## rhombohedral ZnMnGe2O6 (space group R3)
HSE06 results
volume: 10.2 Å³ per atom

## hexagonal close-packed platinum, (0001) slab
r2SCAN results
surface energy: 1.15 J/m²
experiment: Pt (Fm-3m): mean surface energy = 2.28 J/m² (solid at melting point)

## rhombohedral RbMn4Se8 (space group R-3m)
r2SCAN results
remark: the magnetic order is undecided
largest atomic moment: 3.63 μB
magnetisation: 0.39 T
size of the spin polarisation at Fermi level: 100 %
lead of parallel spins over the best other order: 0.0 meV per magnetic atom

## CdZn7S8 (space group F-43m), neutral Zn vacancy, Zn-rich
r2SCAN results
defect formation energy: 4.59 eV

## monoclinic PbTi3O7 (space group P21/m)
HSE06 results
calculated least direct gap: 3.67 eV
calculated band gap with spin-orbit coupling: 3.33 eV

## Ni3Ir (space group I4/mmm)
r2SCAN results
net moment: 0.76 μB per atom

## tetragonal AuSn3Se2 (space group I4/mmm), (110) slab
r2SCAN+rVV10 results
work function: 4.17 eV

## tetragonal NdZrIr (space group P4/nmm), (001) slab
r2SCAN results
work function: 2.67 eV

## KPt2S3 (space group R-3m)
r2SCAN+rVV10 results
elongation of the equilibrium shape: 1
flatness of the equilibrium shape: 3.26
share of the equilibrium shape on its main form of face: 56 %
mean surface energy of the equilibrium shape: 0.57 J/m²
formation energy of a 5 nm particle: -0.652 eV per atom
sphericity of the equilibrium shape: 0.75

## rhombohedral MgWF6 (space group R-3)
r2SCAN+U results
remark: the magnetic order is undecided
largest atomic moment: 0.96 μB
magnetisation: 0.22 T
lead of parallel spins over the best other order: 0.0 meV per magnetic atom

## Ba8Bi16O47S (space group Cm)
HSE06 results
calculated band gap with spin-orbit coupling: 2.19 eV

## Ba5Co5O14 (space group P-3m1), (0001) surface
r2SCAN results
ionization potential: 4.57 eV

## LiLa4AuO8 (space group Cmmm), neutral La vacancy, La-rich
r2SCAN results
defect formation energy: 11.76 eV

## trigonal Ge2As2Te5 (space group P-3m1)
HSE06 results
calculated least direct gap: 0.53 eV

## triclinic La17YSc6O36 (space group P1)
HSE06 results
calculated band gap: 5.63 eV

## CdAlBiTe (space group R3m)
HSE06 results
calculated least direct gap: 0.65 eV

## MgZn7O8 (space group Cm)
HSEsol results
calculated band gap: 2.77 eV

## GaRhF6 (space group R-3), temperature: 300
Boltzmann equation in PET-OMAD, on a structure that the potential relaxed and DFT didn't results
share of the lattice thermal conductivity that is tunnelling between modes at 300 K by the Boltzmann equation in a learned potential: 3.00 %
share of the heat-carrying phonons' scattering that is by four-phonon collisions at 300 K by the Boltzmann equation in a learned potential: 8.0 %
free path beyond which half of the heat is carried at 300 K by the Boltzmann equation in a learned potential: 40.6 nm
lattice thermal conductivity along a at 300 K by the Boltzmann equation in a learned potential: 12.24 W/(m K)
lattice thermal conductivity along b at 300 K by the Boltzmann equation in a learned potential: 12.24 W/(m K)
lattice thermal conductivity along c at 300 K by the Boltzmann equation in a learned potential: 17.31 W/(m K)

## trigonal Ag2GaAlO4 (space group P-3m1)
HISS results
calculated band gap by HISS: 3.21 eV
calculated excess of the least direct gap over the band gap by HISS: 1.46 eV

## monoclinic Rb2W(O2)4 (space group P21/c)
r2SCAN+rVV10, averaged at 300 K results
mean hole mass: 20.21 mₑ

## tetragonal VFe6Ge (space group P4/mmm)
r2SCAN results
remark: 40% if the elements aren't told apart
share of the equilibrium shape on its main form of face: 21.4 %

## SmZnPO (space group R-3m), (0001) surface
r2SCAN results
remark: 4f levels left out
ionization potential: 4.59 eV

## trigonal AlSiCN (space group P3m1), Mg_i
the study of a defect (r2SCAN, against HSE06's band edges) results
defect's formation energy in mid-gap, under the growth that favours it: 5.22 eV
interstitial's formation energy in mid-gap, from its element: 5.22 eV

## K3Au3Ga (space group C2/m), neutral K vacancy
r2SCAN results
change of the net moment by a vacancy: 0.00 μB

## tetragonal Mg4Ga8TiSn3N16 (space group I-4m2), (100) slab
r2SCAN results
surface energy: 1.86 J/m²

## rhombohedral V3Fe4Ga (space group R-3m)
r2SCAN results
net moment: 0.61 μB per atom

## Mg5HfPt6 (space group Cmmm)
r2SCAN results
volume: 16.0 Å³ per atom

## LiNbO3-type manganese metastannate
r2SCAN+U+rVV10 results
density: 6.28 g/cm³
energy above competing phases: 9 meV/atom

## trigonal HfMn3 (space group P3m1)
PBEsol results
energy of formation: -0.14 eV per atom

## monoclinic MnGe2Se4 (space group C2/m)
r2SCAN+rVV10 results
barrier to sliding: 7.65 meV/Å²

## monoclinic YGa7Se20 (space group Cm)
rev-vdW-DF2 results
density: 4.99 g/cm³
energy above competing phases: 59 meV/atom

## cubic magnesium chloride (space group Im-3m)
r2SCAN+rVV10 results
shear modulus: 3 GPa
Young's modulus: 7 GPa